First-principles data

Ba2Au6AlGe (Immm)
functional: r2SCAN
average atomic basin volume of barium from Bader analysis: 27.4 Å^3
average atomic basin volume of gold from Bader analysis: 29.2 Å^3
average atomic basin volume of aluminum from Bader analysis: 6.2 Å^3
average atomic basin volume of germanium from Bader analysis: 15.3 Å^3

CuRh2Se4 (C2/m, #12)
functional: r2SCAN
average atomic basin volume of copper from Bader analysis: 11.5 Å^3
average atomic basin volume of rhodium from Bader analysis: 15.4 Å^3
average atomic basin volume of selenium from Bader analysis: 22.1 Å^3

ZnIrTeO6 (P-31c)
functional: r2SCAN
average atomic basin volume of zinc from Bader analysis: 9.3 Å^3
average atomic basin volume of iridium from Bader analysis: 12.1 Å^3
average atomic basin volume of tellurium from Bader analysis: 9.1 Å^3
average atomic basin volume of oxygen from Bader analysis: 11.9 Å^3

KAs4O6Br (P6/mmm)
functional: r2SCAN+rVV10
average atomic basin volume of potassium from Bader analysis: 20.6 Å^3
average atomic basin volume of arsenic from Bader analysis: 15.6 Å^3
average atomic basin volume of oxygen from Bader analysis: 15.3 Å^3
average atomic basin volume of bromine from Bader analysis: 35.8 Å^3

K3Ce3ThSe8 (R-3m, #166)
functional: r2SCAN+rVV10
average atomic basin volume of potassium from Bader analysis: 22.2 Å^3
average atomic basin volume of cerium from Bader analysis: 21.6 Å^3
average atomic basin volume of thorium from Bader analysis: 22.1 Å^3
average atomic basin volume of selenium from Bader analysis: 41.5 Å^3

CaP6N12H4 (Cmce)
functional: r2SCAN
average atomic basin volume of calcium from Bader analysis: 12.5 Å^3
average atomic basin volume of phosphorus from Bader analysis: 3.4 Å^3
average atomic basin volume of nitrogen from Bader analysis: 16.0 Å^3
average atomic basin volume of hydrogen from Bader analysis: 3.0 Å^3

Zr5Co2Au (I4/mcm, #140)
functional: r2SCAN
average atomic basin volume of zirconium from Bader analysis: 16.3 Å^3
average atomic basin volume of cobalt from Bader analysis: 20.6 Å^3
average atomic basin volume of gold from Bader analysis: 29.2 Å^3

Pt2ZnIn (P4/mmm, #123)
functional: r2SCAN
average atomic basin volume of platinum from Bader analysis: 19.3 Å^3
average atomic basin volume of zinc from Bader analysis: 10.2 Å^3
average atomic basin volume of indium from Bader analysis: 14.4 Å^3

rubidium carnallite (RbMgCl3·6H2O)
functional: r2SCAN
average atomic basin volume of rubidium from Bader analysis: 29.7 Å^3
average atomic basin volume of magnesium from Bader analysis: 4.6 Å^3
average atomic basin volume of oxygen from Bader analysis: 19.8 Å^3
average atomic basin volume of hydrogen from Bader analysis: 2.2 Å^3
average atomic basin volume of chlorine from Bader analysis: 37.7 Å^3

Li2PtTeO6 (Pnn2, #34)
functional: r2SCAN
average atomic basin volume of lithium from Bader analysis: 3.0 Å^3
average atomic basin volume of platinum from Bader analysis: 12.6 Å^3
average atomic basin volume of tellurium from Bader analysis: 8.9 Å^3
average atomic basin volume of oxygen from Bader analysis: 12.8 Å^3

SrP2S6 (C2/c, #15)
functional: r2SCAN+rVV10
average atomic basin volume of strontium from Bader analysis: 20.1 Å^3
average atomic basin volume of phosphorus from Bader analysis: 10.3 Å^3
average atomic basin volume of sulfur from Bader analysis: 29.9 Å^3

Ta2WZn (P4/mmm, #123)
functional: r2SCAN
average atomic basin volume of tantalum from Bader analysis: 15.6 Å^3
average atomic basin volume of tungsten from Bader analysis: 19.0 Å^3
average atomic basin volume of zinc from Bader analysis: 15.3 Å^3

phoenicochroite (Pb2CrO5)
functional: r2SCAN
average atomic basin volume of lead from Bader analysis: 22.4 Å^3
average atomic basin volume of chromium from Bader analysis: 7.2 Å^3
average atomic basin volume of oxygen from Bader analysis: 15.6 Å^3

Li4Ni3Ti3Sn2O16 (P1)
functional: r2SCAN+U
average atomic basin volume of lithium from Bader analysis: 3.0 Å^3
average atomic basin volume of nickel from Bader analysis: 8.1 Å^3
average atomic basin volume of titanium from Bader analysis: 6.7 Å^3
average atomic basin volume of tin from Bader analysis: 10.2 Å^3
average atomic basin volume of oxygen from Bader analysis: 13.2 Å^3

Ba3Rh7B2 (R-3m, #166)
functional: r2SCAN
average atomic basin volume of barium from Bader analysis: 21.7 Å^3
average atomic basin volume of rhodium from Bader analysis: 18.5 Å^3
average atomic basin volume of boron from Bader analysis: 7.3 Å^3

Ni6GeTe2 (I4mm)
functional: r2SCAN
average atomic basin volume of nickel from Bader analysis: 11.4 Å^3
average atomic basin volume of germanium from Bader analysis: 12.9 Å^3
average atomic basin volume of tellurium from Bader analysis: 24.2 Å^3

Rh2PtSb (Immm, #71)
functional: r2SCAN
average atomic basin volume of rhodium from Bader analysis: 14.9 Å^3
average atomic basin volume of platinum from Bader analysis: 17.1 Å^3
average atomic basin volume of antimony from Bader analysis: 15.6 Å^3

Fr2AgCmBr6 (Fm-3m)
functional: r2SCAN+rVV10
average atomic basin volume of francium from Bader analysis: 44.7 Å^3
average atomic basin volume of silver from Bader analysis: 19.2 Å^3
Bader basin volume averaged over Cm sites: 19.7 Å^3
average atomic basin volume of bromine from Bader analysis: 38.6 Å^3

Ba5RhBi2 (Pbam, #55)
functional: r2SCAN+rVV10
average atomic basin volume of barium from Bader analysis: 32.2 Å^3
average atomic basin volume of rhodium from Bader analysis: 43.8 Å^3
average atomic basin volume of bismuth from Bader analysis: 56.1 Å^3

ZrFeNiSi2 (I-4m2)
functional: r2SCAN
average atomic basin volume of zirconium from Bader analysis: 13.7 Å^3
average atomic basin volume of iron from Bader analysis: 12.8 Å^3
average atomic basin volume of nickel from Bader analysis: 13.0 Å^3
average atomic basin volume of silicon from Bader analysis: 14.5 Å^3

(NH4)2C8O4F4 (C2/m, #12)
functional: r2SCAN+rVV10
average atomic basin volume of carbon from Bader analysis: 7.3 Å^3
average atomic basin volume of hydrogen from Bader analysis: 2.4 Å^3
average atomic basin volume of oxygen from Bader analysis: 15.5 Å^3
average atomic basin volume of nitrogen from Bader analysis: 14.4 Å^3
average atomic basin volume of fluorine from Bader analysis: 14.8 Å^3

Ba2CaPt4Sn3 (P-4m2)
functional: r2SCAN
average atomic basin volume of barium from Bader analysis: 26.3 Å^3
average atomic basin volume of calcium from Bader analysis: 13.6 Å^3
average atomic basin volume of platinum from Bader analysis: 28.8 Å^3
average atomic basin volume of tin from Bader analysis: 22.7 Å^3

Cu2SO4 (Fddd, #70)
functional: r2SCAN+rVV10
average atomic basin volume of copper from Bader analysis: 14.0 Å^3
average atomic basin volume of sulfur from Bader analysis: 3.5 Å^3
average atomic basin volume of oxygen from Bader analysis: 13.3 Å^3

Sc4ZnC2S (P-6m2, #187)
functional: r2SCAN
average atomic basin volume of scandium from Bader analysis: 10.5 Å^3
average atomic basin volume of zinc from Bader analysis: 28.7 Å^3
average atomic basin volume of carbon from Bader analysis: 18.2 Å^3
average atomic basin volume of sulfur from Bader analysis: 23.0 Å^3